Simulation summary

According to N12, the (10-10) surface of La3AuGa3Ge2 (P-62m) (6.3 Å thick) has a density of states within about 0.2 eV of the Fermi level of 0.448 states/eV per atom.
At the r2SCAN level, the (110) surface of TiVMoCo (P4mm) (6.4 Å thick) shows a density of states within about 0.2 eV of the Fermi level of 1.176 states/eV per atom.
At the optB88-vdW level, CaIrO3 (R-3) shows a density of states within about 0.2 eV of the Fermi level of 0.672 states/eV per atom, a spin polarisation near the Fermi level of -20.30 % and a largest spin moment on one atom of 0.427 μB.
At the r2SCAN level, the (10-10) surface of UIrSn (P-62m) (6.3 Å thick) shows a density of states within about 0.2 eV of the Fermi level of 0.836 states/eV per atom, a spin polarisation near the Fermi level of 64.78 % and a largest spin moment on one atom of 2.567 μB.
According to LDA, the (10-10) surface of Ni5Al (P-62m) (3.7 Å thick) has a density of states within about 0.2 eV of the Fermi level of 1.631 states/eV per atom, a spin polarisation near the Fermi level of -64.04 % and a largest spin moment on one atom of 0.502 μB.
According to LDA, Ca2Au2Zn (P4/mbm) has a density of states within about 0.2 eV of the Fermi level of 0.542 states/eV per atom.
At the HSE06 level, the (10-10) surface of hexagonal Ti3Sn (10.1 Å thick) shows a density of states within about 0.2 eV of the Fermi level of 0.948 states/eV per atom.
At the HSE06 level, the (10-11) surface of Pd2Ni2Zn3 (R-3m) (3.5 Å film) shows a density of states within about 0.2 eV of the Fermi level of 0.234 states/eV per atom.